DFT-r2SCAN predicts that an H atom (of a hydroxyl; nearest O at 0.971 and 2.20 Å; its O has Zn at 2.01 Å (which has 4 O), In at 2.12 Å (5 O)) at interstitial H (charge -1; as a hydroxyl; nearest metals Zn at 2.4 Å, Zn at 2.5 Å, In at 2.7 Å, In at 2.7 Å and In at 3.5 Å) in amorphous In-Zn-O with In:Zn = 5:1 (remark: such values missed their lab check, which had only other elements; a learned potential made the glass; it may ionize in a larger cell; metals trap two of the electrons, and in HSE06 such forms are almost never as stable as charge +1; includes a lasting rearrangement of the glass) has a NQCC C_Q for ²H of 0.281 MHz and a η (EFG) of 0.03.

DFT-r2SCAN predicts that an H atom (neighbours In at 1.73 Å (which has 3 O), In at 2.08 Å (5 O); nearest O at 2.40 and 2.80 Å) at an O vacancy holding one H (charge -1; as H on metal; the missing O was bonded to 3 In and 1 Zn; nearest metals Zn at 1.5 Å, Zn at 1.7 Å, Zn at 1.8 Å, Zn at 2.4 Å and Zn at 3.2 Å) in InGaZnO₄ (amorphous) (remark: such values missed their lab check, which had only other elements; a learned potential made the glass; metals trap two of the electrons, and in HSE06 such forms are almost never as stable as charge +1; includes a lasting rearrangement of the glass) has a NQCC C_Q for ²H of 0.075 MHz and a η (EFG) of 0.07.

DFT-r2SCAN gives an H atom (neighbours In at 2.00 Å (which has 5 O), In at 2.05 Å (5 O), In at 2.29 Å (5 O); nearest O at 2.45 and 2.50 Å) at interstitial H (charge -1; as H on metal; nearest metals In at 2.0 Å, In at 2.1 Å, In at 2.3 Å, Zn at 2.8 Å and Ga at 3.4 Å) in amorphous 5:1:3 indium-gallium-zinc oxide (remark: such values missed their lab check, which had only other elements; a learned potential made the glass; usually not the lowest form at this charge) a NQCC C_Q for ²H of 0.022 MHz and a η (EFG) of 0.81.

HSE06 on r2SCAN geometries predicts that an H atom (of a hydroxyl; nearest O at 0.970 and 2.21 Å; its O has In at 2.31 Å (which has 6 O), In at 2.32 Å (6 O), In at 2.49 Å (6 O)) at interstitial H (charge -1; as a hydroxyl; nearest metals In at 2.6 Å, In at 2.7 Å, In at 2.7 Å, In at 2.8 Å and In at 2.9 Å) in In₂O₃ (amorphous) (remark: such values missed their lab check, which had only other elements; a learned potential made the glass; it may ionize in a larger cell; metals trap two of the electrons, and in HSE06 such forms are almost never as stable as charge +1) has a NQCC C_Q for ²H of 0.291 MHz and a η (EFG) of 0.03.

DFT-r2SCAN gives an H atom (neighbours Ga at 1.72 Å (which has 5 O), Ga at 1.75 Å (4 O); nearest O at 2.35 and 2.43 Å) at interstitial H (charge -1; as H on metal; nearest metals Ga at 1.7 Å, Ga at 1.8 Å, Ga at 2.6 Å, Ga at 3.2 Å and Ga at 3.4 Å) in Ga₂O₃ (amorphous) (remark: such values missed their lab check, which had only other elements; a learned potential made the glass; usually not the lowest form at this charge) a NQCC C_Q for ²H of -0.043 MHz and a η (EFG) of 0.87.

HSE06 on r2SCAN geometries gives an H atom (neighbours Ga at 1.53 Å (which has 4 O); nearest O at 2.50 and 2.63 Å) at an O vacancy holding one H (charge -1; as H on metal; the missing O was bonded to 1 In and 2 Ga; nearest metals Ga at 1.7 Å, In at 1.8 Å, Ga at 2.3 Å, Ga at 3.2 Å and Ga at 3.3 Å) in amorphous 1:4:1 indium-gallium-zinc oxide (remark: such values missed their lab check, which had only other elements; a learned potential made the glass; metals trap two of the electrons, and in HSE06 such forms are almost never as stable as charge +1) a NQCC C_Q for ²H of 0.087 MHz and a η (EFG) of 0.02.

HSE06 on r2SCAN geometries gives an H atom (of a hydroxyl; nearest O at 0.996 and 1.74 Å; its O has Ga at 1.90 Å (which has 4 O), Ga at 1.93 Å (5 O)) at an O vacancy holding two H (charge +2; as one H on metal and a hydroxyl; the missing O was bonded to 2 Ga and 2 Zn; nearest metals Ga at 1.8 Å, Zn at 2.2 Å, Ga at 2.3 Å, Zn at 2.5 Å and Ga at 3.2 Å) in amorphous Ga-Zn-O with Ga:Zn = 5:1 (remark: such values missed their lab check, which had only other elements; a learned potential made the glass) a NQCC C_Q for ²H of 0.203 MHz and a η (EFG) of 0.07.

LAK on r2SCAN geometries gives an H atom (neighbours Ga at 1.73 Å (which has 3 O), Zn at 1.79 Å (3 O); nearest O at 2.71 and 2.75 Å) at an O vacancy holding one H (charge -1; as H on metal; the missing O was bonded to 1 In, 1 Ga and 2 Zn; nearest metals Zn at 1.9 Å, Ga at 1.9 Å, Zn at 2.4 Å, In at 3.2 Å and Ga at 3.4 Å) in amorphous 3:1:2 indium-gallium-zinc oxide (remark: such values missed their lab check, which had only other elements; a learned potential made the glass; it may ionize in a larger cell; metals trap two of the electrons, and in HSE06 such forms are almost never as stable as charge +1) a NQCC C_Q for ²H of 0.045 MHz and a η (EFG) of 0.59.

LAK on r2SCAN geometries gives an H atom (neighbours Zn at 1.64 Å (which has 3 O), Zn at 1.73 Å (3 O); nearest O at 2.80 and 2.86 Å) at an O vacancy holding one H (charge +1; as H on metal; the missing O was bonded to 4 Zn; nearest metals Zn at 2.1 Å, Zn at 2.3 Å, Zn at 2.4 Å, Zn at 2.6 Å and Zn at 3.3 Å) in amorphous 1:1:4 indium-gallium-zinc oxide (remark: such values missed their lab check, which had only other elements; a learned potential made the glass; includes a lasting rearrangement of the glass) a NQCC C_Q for ²H of 0.057 MHz and a η (EFG) of 0.49.

LAK on r2SCAN geometries predicts that an H atom (of a hydroxyl; nearest O at 0.996 and 1.60 Å; its O has Zn at 2.12 Å (which has 5 O), In at 2.24 Å (6 O), In at 2.31 Å (6 O)) at interstitial H (charge -1; as a hydroxyl; nearest metals In at 2.3 Å, In at 2.5 Å, Zn at 2.5 Å, In at 2.6 Å and In at 2.8 Å) in amorphous 4:2:3 indium-gallium-zinc oxide (remark: such values missed their lab check, which had only other elements; a learned potential made the glass; metals trap two of the electrons, and in HSE06 such forms are almost never as stable as charge +1) has a NQCC C_Q for ²H of 0.189 MHz and a η (EFG) of 0.08.

HSE06 on r2SCAN geometries predicts that an H atom (neighbours Zn at 1.69 Å (which has 3 O), Ga at 1.73 Å (4 O); nearest O at 2.51 and 2.53 Å) at an O vacancy holding two H (charge 0; as two H on metals; the missing O was bonded to 2 Ga and 1 Zn; nearest metals Ga at 1.8 Å, Zn at 1.9 Å, Ga at 2.2 Å, Zn at 3.2 Å and Ga at 3.2 Å) in amorphous Ga-Zn-O with Ga:Zn = 1:1 (remark: such values missed their lab check, which had only other elements; a learned potential made the glass) has a NQCC C_Q for ²H of 0.085 MHz and a η (EFG) of 0.06.

DFT-r2SCAN predicts that an H atom (of a hydroxyl; nearest O at 0.991 and 1.79 Å; its O has Zn at 2.01 Å (which has 4 O), Zn at 2.08 Å (5 O), In at 2.25 Å (5 O)) at interstitial H (charge +1; as a hydroxyl; nearest metals Zn at 2.4 Å, In at 2.8 Å, Zn at 2.8 Å, Zn at 2.8 Å and In at 2.9 Å) in amorphous In-Zn oxide (In:Zn = 1:5) (remark: such values missed their lab check, which had only other elements; a learned potential made the glass; includes a lasting rearrangement of the glass) has a NQCC C_Q for ²H of 0.218 MHz and a η (EFG) of 0.02.

DFT-r2SCAN gives an H atom (neighbours Ga at 1.57 Å (which has 3 O); nearest O at 2.59 and 2.72 Å) at interstitial H (charge -1; as H on metal; nearest metals Ga at 1.6 Å, Zn at 2.4 Å, In at 2.7 Å, In at 3.3 Å and In at 3.3 Å) in amorphous 2:1:1 indium-gallium-zinc oxide (remark: such values missed their lab check, which had only other elements; a learned potential made the glass; usually not the lowest form at this charge) a NQCC C_Q for ²H of 0.074 MHz and a η (EFG) of 0.07.

DFT-r2SCAN gives an H atom (of a hydroxyl; nearest O at 0.999 and 1.59 Å; its O has Ga at 1.85 Å (which has 4 O), In at 2.13 Å (5 O)) at interstitial H (charge -1; as a hydroxyl; nearest metals Ga at 2.5 Å, Ga at 2.6 Å, Ga at 2.6 Å, In at 2.7 Å and Ga at 3.4 Å) in amorphous 1:2:1 indium-gallium-zinc oxide (remark: such values missed their lab check, which had only other elements; a learned potential made the glass; metals trap two of the electrons, and in HSE06 such forms are almost never as stable as charge +1; includes a lasting rearrangement of the glass) a NQCC C_Q for ²H of 0.190 MHz and a η (EFG) of 0.09.

DFT-r2SCAN gives an H atom (of a hydroxyl; nearest O at 0.965 and 2.31 Å; its O has Ga at 1.94 Å (which has 5 O), In at 2.18 Å (5 O)) at interstitial H (charge -1; as a hydroxyl; nearest metals Ga at 2.4 Å, Ga at 2.7 Å, In at 2.7 Å, Ga at 2.9 Å and Ga at 3.6 Å) in amorphous In-Ga oxide (In:Ga = 1:5) (remark: such values missed their lab check, which had only other elements; a learned potential made the glass; metals trap two of the electrons, and in HSE06 such forms are almost never as stable as charge +1; includes a lasting rearrangement of the glass) a NQCC C_Q for ²H of 0.304 MHz and a η (EFG) of 0.06.

DFT-r2SCAN gives an H atom (neighbours Ga at 1.54 Å (which has 3 O); nearest O at 2.46 and 2.63 Å) at interstitial H (charge -1; as H on metal; nearest metals Ga at 1.5 Å, Ga at 3.0 Å, In at 3.0 Å, Ga at 3.1 Å and Ga at 3.2 Å) in amorphous In-Ga oxide (In:Ga = 3:1) (remark: such values missed their lab check, which had only other elements; a learned potential made the glass; usually not the lowest form at this charge) a NQCC C_Q for ²H of 0.084 MHz and a η (EFG) of 0.03.

DFT-r2SCAN gives an H atom (neighbours In at 1.81 Å (which has 6 O), In at 2.20 Å (5 O); nearest O at 2.55 and 2.55 Å) at interstitial H (charge -1; as H on metal; nearest metals In at 1.8 Å, In at 2.2 Å, In at 2.5 Å, In at 3.0 Å and In at 3.2 Å) in amorphous In-Ga-O with In:Ga = 2:1 (remark: such values missed their lab check, which had only other elements; a learned potential made the glass; usually not the lowest form at this charge; includes a lasting rearrangement of the glass) a NQCC C_Q for ²H of 0.046 MHz and a η (EFG) of 0.41.

HSE06 on r2SCAN geometries predicts that an H atom (neighbours In at 1.81 Å (which has 5 O), In at 1.99 Å (5 O); nearest O at 2.65 and 2.88 Å) at an O vacancy holding one H (charge +1; as H on metal; the missing O was bonded to 3 In; nearest metals In at 2.0 Å, In at 2.2 Å, In at 2.5 Å, Ga at 3.4 Å and In at 3.4 Å) in amorphous In-Ga-O with In:Ga = 1:1 (remark: such values missed their lab check, which had only other elements; a learned potential made the glass) has a NQCC C_Q for ²H of 0.070 MHz and a η (EFG) of 0.15.

HSE06 on r2SCAN geometries predicts that an H atom (neighbours Zn at 1.76 Å (which has 3 O), In at 1.92 Å (4 O), Zn at 1.94 Å (4 O); nearest O at 2.58 and 2.70 Å) at an O vacancy holding one H (charge +1; as H on metal; the missing O was bonded to 1 In and 2 Zn; nearest metals Zn at 1.9 Å, In at 2.0 Å, Zn at 2.0 Å, In at 3.2 Å and Zn at 3.3 Å) in amorphous In-Zn oxide (In:Zn = 1:2) (remark: such values missed their lab check, which had only other elements; a learned potential made the glass) has a NQCC C_Q for ²H of -0.045 MHz and a η (EFG) of 0.76.

DFT-r2SCAN predicts that an H atom (neighbours Ga at 1.65 Å (which has 3 O), Zn at 1.85 Å (4 O); nearest O at 2.84 and 2.85 Å) at an O vacancy holding one H (charge +1; as H on metal; the missing O was bonded to 2 Ga and 1 Zn; nearest metals Ga at 1.8 Å, Zn at 1.9 Å, Zn at 2.5 Å, Ga at 3.2 Å and Zn at 3.6 Å) in amorphous Ga-Zn-O with Ga:Zn = 1:2 (remark: such values missed their lab check, which had only other elements; a learned potential made the glass; includes a lasting rearrangement of the glass) has a NQCC C_Q for ²H of 0.056 MHz and a η (EFG) of 0.40.

HSE06 on r2SCAN geometries predicts that an H atom (of a hydroxyl; nearest O at 0.970 and 2.67 Å; its O has Ga at 1.99 Å (which has 5 O), Ga at 2.00 Å (4 O), In at 2.44 Å (6 O)) at interstitial H (charge +1; as a hydroxyl; nearest metals Ga at 2.5 Å, Ga at 2.6 Å, In at 2.9 Å, In at 3.3 Å and Zn at 3.5 Å) in amorphous In-Ga-Zn oxide (In:Ga:Zn = 1:3:2) (remark: such values missed their lab check, which had only other elements; a learned potential made the glass) has a NQCC C_Q for ²H of 0.292 MHz and a η (EFG) of 0.03.

DFT-r2SCAN predicts that an H atom (neighbours In at 1.82 Å (which has 5 O), In at 2.15 Å (5 O); nearest O at 2.75 and 2.76 Å) at interstitial H (charge -1; as H on metal; nearest metals In at 1.8 Å, In at 2.1 Å, In at 2.9 Å, In at 2.9 Å and In at 3.2 Å) in amorphous 10:1:1 indium-gallium-zinc oxide (remark: such values missed their lab check, which had only other elements; a learned potential made the glass; usually not the lowest form at this charge) has a NQCC C_Q for ²H of 0.051 MHz and a η (EFG) of 0.29.

LAK on r2SCAN geometries gives an H atom (neighbours Zn at 1.63 Å (which has 3 O), Zn at 1.82 Å (4 O); nearest O at 2.62 and 2.63 Å) at interstitial H (charge -1; as H on metal; nearest metals Zn at 1.6 Å, Zn at 1.8 Å, In at 2.6 Å, In at 2.8 Å and Zn at 3.2 Å) in amorphous In-Zn oxide (In:Zn = 1:1) (remark: such values missed their lab check, which had only other elements; a learned potential made the glass; usually not the lowest form at this charge; includes a lasting rearrangement of the glass) a NQCC C_Q for ²H of 0.048 MHz and a η (EFG) of 0.62.

DFT-r2SCAN gives an H atom (neighbours Ga at 1.59 Å (which has 3 O), In at 2.31 Å (5 O); nearest O at 2.60 and 2.70 Å) at an O vacancy holding two H (charge +2; as one H on metal and a hydroxyl; the missing O was bonded to 1 In and 2 Ga; nearest metals Ga at 1.8 Å, In at 2.1 Å, Ga at 2.2 Å, In at 3.3 Å and Ga at 3.6 Å) in amorphous In-Ga-O with In:Ga = 1:2 (remark: such values missed their lab check, which had only other elements; a learned potential made the glass; the structure isn't a minimum in HSE06) a NQCC C_Q for ²H of 0.071 MHz and a η (EFG) of 0.09.